Pt₂CuIn [I4/mmm] | HSE06 | calculated band gap: 0.00 eV